{"formula": "rhombohedral MgPbSSe", "sg": "R3m, no. 160", "case": "(11-20) face, 6.1 Å thick film", "xc": "PBE0@PBE", "computed Eg [eV]": 2.10}